DFT results

When NaSi2BO6 (P-1) is calculated with DFT-r2SCAN, the net spin moment is 0.00 Bohr magnetons per atom. When CoPtO3 (Cmmm) is calculated with r2SCAN+U, the formation enthalpy is -0.92 eV atom⁻¹.